DFT results

F-doped amorphous Ga-Zn-O (one F_O, Ga:Zn = 1:5), O site, originally CN = 4 with r(O–Zn) = 1.93, 1.95, 1.95, 2.02 Å by HSE06 (remark: a learned potential made the glass; not checked against measurements; one site in one model) -> reaction energy ΔE for V_O (charge +2) + ½F2 → filled site (charge +1) with E_F at the conduction band minimum (negative if favourable) -5.56 eV
m-HfO2(-111) chlorinated to 9.2 Cl per nm², ligand transfer Cl* + HBr → Br* + HCl, which hands Br to a top Hf atom (originally bonded to 4 O and 3 Cl), surface area of 1.31 nm² per cell by transition-state theory on RPBE//r2SCAN+rVV10 (remark: r2SCAN+rVV10 missed its lab check on barriers; a lower path may exist; includes the strain of a crowded layer) -> log10 of the gas-surface reaction rate per open site in s⁻¹ at 1 Torr and 150 °C, gas phase as the initial state -17.4, log10 of the gas-surface reaction rate per open site in s⁻¹ at 1 Torr and 250 °C, gas phase as the initial state -13.6, log10 of the gas-surface reaction rate per open site in s⁻¹ at 1 Torr and 350 °C, gas phase as the initial state -11.1
a-Ga-Zn-O (cation ratio Ga:Zn = 2:1), H atom (of a hydroxyl; nearest O at 0.975 and 2.20 Å; its O has Ga at 2.03 Å (which has 5 O), Ga at 2.04 Å (5 O), Zn at 2.11 Å (4 O)) at an O vacancy holding two H (charge +2; as one H on metal and a hydroxyl; the missing O was bonded to 2 Ga and 1 Zn; nearest metals Zn at 1.7 Å, Ga at 1.8 Å, Ga at 3.1 Å, Ga at 3.3 Å and Ga at 3.3 Å) by r²SCAN (remark: such values missed their lab check, which had only other elements; a learned potential made the glass; includes a lasting rearrangement of the glass) -> ²H quadrupolar coupling constant (C_Q) 0.269 MHz, electric-field-gradient (EFG) asymmetry η 0.03
alpha-calcium difluoride, selenium at the fluorine position by HSE06 -> d_min(Se–Ca), q = 0 2.64 Å, off-center displacement of Se (charge state 0) 0.02 Å, d_min(Se–Ca), q = -1 2.58 Å, off-center displacement of Se (charge state -1) 0.01 Å
amorphous In-Ga oxide (In:Ga = 1:5), In atom (with a share of the trapped electrons; neighbours O at 2.09, 2.11, 2.25 and 2.33 Å; nearest metal Ga at 2.63 Å; 2.56 Å from the defect) at interstitial H (charge -1; as a hydroxyl; nearest metals Ga at 2.4 Å, In at 2.6 Å, Ga at 2.6 Å, Ga at 2.9 Å and In at 3.2 Å) by LAK on r2SCAN geometries (remark: such values missed their lab check, which had only other elements; a learned potential made the glass; metals trap two of the electrons, and in HSE06 such forms are almost never as stable as charge +1; includes a lasting rearrangement of the glass) -> quadrupole coupling constant C_Q of ¹¹⁵In 439 MHz, electric-field-gradient (EFG) asymmetry η 0.16
Ir in Fm-3m, Mo on Ir's site at the 1/2⟨110⟩ 60° dislocation, Burgers vector 1/2⟨110⟩, line along ⟨110⟩, glide plane (111), one defect per 8.1 Å of line by r2SCAN on PBEsol geometries (remark: this method missed its lab check in other metals) -> defect–dislocation binding energy, positive for attraction 0.45 eV
zinc-blende gallium(III) arsenide in F-43m, vacancy-tellurium pair (Va(Ga)–Te(As)), charge -1, spin 1/2, about Cs symmetry, nucleus: Ga with 4 As at 2.44 to 2.49 Å, 5.95 Å from the atom with the most spin, mean of 2 alike by DD-PBE0 on HSE06 geometries (remark: sensitive to the k-mesh; the isotropic part lacks core polarization) -> isotropic hf interaction constant a of ⁶⁹Ga 26.5 MHz, b(⁶⁹Ga) (axial hf term, A∥ = a + 2b) 6.03 MHz
a-In-Zn-O (cation ratio In:Zn = 2:1), O atom (bonded to 3 In; 2.83 Å from the defect) at an O vacancy holding two H (charge +2; as one H on metal and a hydroxyl; the missing O was bonded to 3 In and 1 Zn; nearest metals In at 2.1 Å, In at 2.1 Å, In at 2.6 Å, Zn at 2.9 Å and In at 3.2 Å) by r²SCAN (remark: not checked against measurements; a learned potential made the glass; without the cell's charged background, about 0.2 eV higher per unit of positive charge; with the core hole its sign may differ) -> initial-state chemical shift of the O 1s binding energy from its mean in the defect-free film 0.01 eV, O 1s BE shift (initial state only, same atom, defective minus pristine) 0.12 eV
acetic acid adsorbed on bare β-Si3N4(10-10), coverage 0.76 per nm², reacted: split into C2H3O2 (on Si) and H (on N), 1 O-H bond opened by r2SCAN+rVV10 (remark: not checked against measurements; other products may be lower) -> E_ads for reactive adsorption from the gas phase (negative if exothermic) -5.72 eV
one Re atom on substrate-free monolayer 1H-WS2 with an isolated O_S point defect in the top S sublayer, at its adsorption site for approach from above, sheet supercell of 81 atoms by HSE06+rVV10 on r2SCAN+rVV10 geometries -> highest occupied eigenvalue aligned to the electrostatic vacuum potential on the atom's side -5.06 eV, energy of the lowest unoccupied state referenced to the atom-side vacuum level -3.99 eV
CH4 adsorbed on Ge(111), with one Cl on each top Ge atom, coverage 0.80 per nm², intact by rev-vdW-DF2//r2SCAN+rVV10 (remark: not checked against measurements) -> adsorption energy (negative if bound) -0.09 eV
the reaction SiH4* → SiH3* + H* on Si-terminated PtSi(011) (axes b < a < c) precovered with 3.8 CH3 per nm², 1.58 nm² cell by harmonic transition-state theory on optB88-vdW//rev-vdW-DF2 (remark: the same calculation in rev-vdW-DF2 missed its lab check on clean surfaces' barriers) -> lg(k_fwd/s⁻¹) at 200 °C 4.4, lg(k_fwd/s⁻¹) at 300 °C 5.6, lg(k_fwd/s⁻¹) at 400 °C 6.5, 300 °C reverse rate constant per site at unit coverages, log10(k/s⁻¹) -3.1, log10 of the reactive uptake coefficient at 300 °C, excluding site blocking by the layer -5.4
gas-phase dissociative electron attachment e⁻ + TeH(hmds) → Te(hmds)⁻ + H, hmds: bis(trimethylsilyl)amido by ωB97M-V//ωB97X-D3(BJ) (remark: not checked against measurements) -> thermodynamic threshold energy at 0 K 0.51 eV
fluorinated α-Al2O3(0001), θ(F) = 10.2 nm⁻², reaction Al* + 3 F* + CH3SH(g) → Al vacancy + AlF2(SCH3)(g) + HF(g) at a top Al atom (originally bonded to 3 F and 3 O), rebuilt surface geometry, in-plane cell area 1.37 nm² by HSE06-D3(BJ)//r2SCAN+rVV10 (remark: r2SCAN+rVV10 missed its lab check on which materials etch; the surface has many rebuilt forms, and lower ones may exist) -> overall reaction energy per atom removed 5.19 eV
trinickel silicide in Pm-3m, platinum at the nickel position by PBEsol on r2SCAN geometries (remark: not checked against measurements) -> dissolution energy of Pt with elemental bulk Pt and Ni as reference states 0.23 eV
Pt(111), with a quarter layer of O in fcc hollows (2×2), C atom (in C10H9Ru; bonded to H, 2 C and Ru; one of 9 alike) of the adsorbed product of the step RuCp2 → C10H9Ru* + H* (RuCp2 dissociates at a C-H bond of a ring), coverage 0.94 per nm² by PBEsol ΔSCF on r2SCAN+rVV10 geometries (remark: its lab check passed, but had no case like this; the program warned about the relaxation's electronic state; the product may have lower forms) -> C 1s BE (vs. E_F, one-point calibration to experiment) 284.95 eV
WF6 on the hydroxylated (001) facet of monoclinic-phase ZrO2 bearing 7.5 bridging OH nm⁻², coverage 0.93 per nm², reacted: split into WOF5 (with O from the surface, on Zr) and F (on Zr), 1 W-F bond opened by r2SCAN+rVV10 (remark: not checked against measurements; other products may be lower) -> E_ads for reactive adsorption from the gas phase (negative if exothermic) -1.95 eV
clean Mo(110) surface, band of the symmetric Mo-N stretch of N bonded to two C and two Mo (mixed with the motion of the slab's own bonds; one mode per cell) at the reacting site before the step NMe2* + H* → HNMe2 (earlier: HNMe2 dissociates at a bond to H), in-plane cell area of 1.1 nm² by r2SCAN+rVV10 (remark: not checked against measurements) -> IR intensity per cell with the field normal to the surface 2.0 km/mol
o-Hf0.5Zr0.5O2(100) on a-SiO2, Hf atom (bonded to 7 O at 1.98 to 2.68 Å and 1 H at 2.04 Å; bonded to the added H; 0.8 Å into the orthorhombic Hf0.5Zr0.5O2 from the interface) at an O vacancy with added H (charge +1; 0.8 Å into the orthorhombic Hf0.5Zr0.5O2 from the interface) in a stack by HSE06 (remark: one small model of the interface; the alloy is an ordered stand-in) -> IAO partial charge on Hf in the ground state 1.58 e
splitting of an adsorbed O2 molecule into 2 O adatoms on P-precovered Rh(111), P coverage 6.0 nm⁻², in-plane cell area 1.01 nm² by harmonic transition-state theory on RPBE//rev-vdW-DF2 (remark: no saddle, as the path falls straight to the products; may be too fast, as any rise to the separated fragments isn't counted; a reactant or product has no intact minimum) -> 300 °C reverse rate constant per site at unit coverages, log10(k/s⁻¹) -19.5
beta-Ga2O3 in C2/m, Cl on O's site next to Mg on Ga's site, charge +1, spin 1/2, on the O site with 3 Ga at a mean 1.91 Å and the Ga site with 6 O at a mean 2.00 Å, about C1 symmetry, nucleus: Mg with 5 O at 1.95 to 2.17 Å and 1 Cl at 2.40 Å, part of the defect, 2.17 Å from the atom with the most spin by PBEsol on HSE06 geometries (remark: the isotropic part lacks core polarization) -> A_iso(²⁵Mg) 1.63 MHz, axial component b of the ²⁵Mg hyperfine tensor (A_∥ = A_iso + 2b) -0.14 MHz
SiO2 layer on the 4H-SiC(11-20) surface, Si atom (bonded to 2 O at 1.62 to 1.74 Å and 2 C at 1.86 to 1.88 Å; 1.9 Å from the defect's centre; 0.7 Å into the 4H-SiC from the interface) at a C vacancy (charge 0; 0.8 Å into the 4H-SiC from the interface) in a stack by r2SCAN ΔSCF on HSE06 geometries (remark: atoms' shifts narrowly missed their lab check; one small model of the interface; atoms move off their sites; the frozen core made Si's shifts 12% too large in test molecules) -> Si 2p chemical shift relative to the same atom in the absence of the defect 0.94 eV
cubic boron nitride, hydrogen interstitial, overall spin moment 0 μB when the defect charge is +1, 1 μB when it is 0 by HSE06 -> mass-weighted displacement ΔQ between charge states +1 and 0 0.90 amu^½ Å, largest atomic displacement between the +1 and 0 charge states 0.49 Å
periclase (magnesia), vacancy-nitrogen pair (Va(O)–N(O)), charge +2, spin 1/2, about C2 symmetry, nucleus: Mg with 5 O at 2.08 to 2.13 Å and 1 N at 2.22 Å, 2.22 Å from the atom with the most spin, mean of 2 alike by r2SCAN on HSE06 geometries (remark: the sign means little, as η is near 1) -> ²⁵Mg NQCC 1.46 MHz
indium gallium zinc oxide in P2/m, vacancy-silicon pair (Va(In)–Si(Ga)), cations ordered, In site, first shell of 6 O with mean distance 2.19 Å, m_tot = 1 μB at q = -1 and 0 μB at q = -2 by HSE06 (remark: from an extrapolated curve; such barriers missed their lab check, and real ones can be far lower) -> Marcus barrier height for electron trapping at the defect with charge -1 0.09 eV, height of the crossing point above the initial-state minimum in the configuration coordinate diagram, hole capture at q = -2 0.01 eV, Marcus barrier for valence-band hole capture by the -2 charge state 0.00 eV
antipolar Pbca-HfO2 with 12.5% of the host cations replaced by aluminum and 6.25% by molybdenum, zero pressure, one Hf26Al4Mo2O64 SQS by HSE06 on r2SCAN+rVV10 geometries (remark: not checked against measurements) -> relative energy with respect to the ferroelectric Pca2_1 phase 40.9 meV per formula unit
bixbyite In2O3 in Ia-3, N on O's site next to a vacancy of In, charge 0, C1 symmetry, local vibrational mode: the 2nd highest of 2, in a phonon gap by RPBE at r2SCAN's lattice (remark: its lab check passed, but had no case like this; may lie within the host's longitudinal optical band) -> harmonic wavenumber ν̃ 267 cm^-1
exit-channel complex of the protolysis SiF(NH2)3(g) + NH3(g) → Si(NH2)4(g) + HF(g), in the singlet electronic state by ωB97X-D3(BJ) -> scissile Si–F bond distance 3.30 Å, MBO(Si–F) for the bond broken during the reaction 0.06, scissile H–N bond distance 1.63 Å, MBO(H–N) for the bond broken during the reaction 0.18, silicon–nitrogen distance for the bond that the reaction forms 1.76 Å, bond order (Mayer) of the Si–N bond formed on going from reactants to products 1.03
acetylacetone (enol) adsorbed on AlN(10-10), with one F on each top Al and one H on each top N, 1.08 intact molecules per nm² by RPBE-D3//r2SCAN+rVV10 (remark: not checked against measurements) -> adsorption energy (negative if bound) -0.65 eV
aqueous oxidation of the Si-H bond of SiH(NH2)2-H (a cluster model of hydrogen-rich nitride or polysilazane) by peracetic acid, 1 M etchant, +3 explicit H2O, multi-step oxidation by ωB97M-V/SMD//B3LYP-D4 (remark: this method missed its lab check; probably overstates the barrier, as another protonated group would leave first) -> Gibbs free energy barrier at 25 °C (largest rise from the reactants or any preceding minimum) 59.2 kJ mol⁻¹, base-10 logarithm of the per-bond Eyring rate in s⁻¹ at 25 °C and an etchant concentration of 1 mol L⁻¹ 2.4, Eyring log(k_2/M⁻¹ s⁻¹) per bond at 25 °C and infinite dilution 6.2
bixbyite yttrium(III) oxide, aluminum-aluminum pair (Al(Y)–Al(Y)), charge 0, C1 symmetry, atom: the defect's Al with the shorter distance to its nearest O, with 4 O as neighbours by r²SCAN (remark: the structure may be metastable in r2SCAN) -> highest single-atom vibrational wavenumber with all other atoms frozen 459 cm^-1, single-atom vibrational frequency along the axis of intermediate stiffness with all other atoms frozen 429 cm^-1, single-atom vibrational frequency in the softest direction with all other atoms frozen 399 cm^-1
InGaAs2, recoiling Ga atom, CuAu-ordered zinc blende structure, bonded to 4 As, 144-atom cell at 0 K, kicked along [-0.41 -1 -0.02], 41° from pointing at a bonded neighbour, on a line that passes 1.3 Å from the As atom 4.7 Å ahead, one trajectory after a recoil of 24.8 eV by r²SCAN (remark: not checked against measurements) -> stored energy of the relaxed damage 5.21 eV